Formula & Space group & Theory & Result \\
\hline
Na3AsF6 & #14 & DFT (r2SCAN) & mean Bader effective charge QB of Na 0.91 e; mean Bader effective charge QB of As 2.02 e; mean Bader effective charge QB of F -0.79 e \\
PtPb2 & #140 & DFT (r2SCAN) & mean Bader effective charge QB of Pt -0.75 e; mean Bader effective charge QB of Pb 0.38 e \\
EuZnPH & #186 & DFT (r2SCAN) & mean Bader effective charge QB of Eu 1.41 e; mean Bader effective charge QB of Zn 0.55 e; mean Bader effective charge QB of P -1.37 e; mean Bader effective charge QB of H -0.59 e \\
YAsSe4 & P-1 & r2SCAN+rVV10 & mean Bader effective charge QB of Y 1.96 e; mean Bader effective charge QB of As 0.62 e; mean Bader effective charge QB of Se -0.64 e \\
CaAg4F7 & #2 & DFT (r2SCAN) & mean Bader effective charge QB of Ag 0.88 e; mean Bader effective charge QB of Ca 1.66 e; mean Bader effective charge QB of F -0.74 e \\
Sr2Ca2IrO6 & #5 & DFT (r2SCAN) & mean Bader effective charge QB of Sr 1.58 e; mean Bader effective charge QB of Ca 1.54 e; mean Bader effective charge QB of Ir 1.59 e; mean Bader effective charge QB of O -1.31 e \\
SrGa2Al6 & #123 & DFT (r2SCAN) & mean Bader effective charge QB of Sr 1.32 e; mean Bader effective charge QB of Ga -1.56 e; mean Bader effective charge QB of Al 0.30 e \\
La6AlSi2 & Immm & DFT (r2SCAN) & mean Bader effective charge QB of La 0.84 e; mean Bader effective charge QB of Al -1.90 e; mean Bader effective charge QB of Si -1.56 e \\
ordered Sr1.25Ca0.75Si & #6 & DFT (r2SCAN) & mean Bader effective charge QB of Sr 1.28 e; mean Bader effective charge QB of Ca 1.29 e; mean Bader effective charge QB of Si -2.58 e \\
ordered Ba1.5Sr0.5Mg & #123 & DFT (r2SCAN) & mean Bader effective charge QB of Ba 0.81 e; mean Bader effective charge QB of Sr -0.22 e; mean Bader effective charge QB of Mg -1.10 e \\
CaLaZn3 & #63 & DFT (r2SCAN) & mean Bader effective charge QB of Ca 1.30 e; mean Bader effective charge QB of La 1.38 e; mean Bader effective charge QB of Zn -0.89 e \\
C16H16CoN2O4 & #2 & r2SCAN+rVV10 & mean Bader effective charge QB of N -1.32 e; mean Bader effective charge QB of H 0.06 e; mean Bader effective charge QB of Co 1.41 e; mean Bader effective charge QB of C 0.34 e; mean Bader effective charge QB of O -1.27 e \\
Ta2IrS6 & C2/m & r2SCAN+rVV10 & mean Bader effective charge QB of Ir 0.28 e; mean Bader effective charge QB of Ta 2.06 e; mean Bader effective charge QB of S -0.73 e \\
CsK2CoH6 & #148 & DFT (r2SCAN) & mean Bader effective charge QB of Cs 0.77 e; mean Bader effective charge QB of K 0.81 e; mean Bader effective charge QB of Co 0.47 e; mean Bader effective charge QB of H -0.48 e \\
LiGaMo2O8 & P-1 & DFT (r2SCAN) & mean Bader effective charge QB of Li 0.92 e; mean Bader effective charge QB of Ga 2.09 e; mean Bader effective charge QB of Mo 2.77 e; mean Bader effective charge QB of O -1.07 e \\
HfRu2RhB & #123 & DFT (r2SCAN) & mean Bader effective charge QB of Hf 1.83 e; mean Bader effective charge QB of Ru -0.50 e; mean Bader effective charge QB of Rh -0.67 e; mean Bader effective charge QB of B -0.16 e \\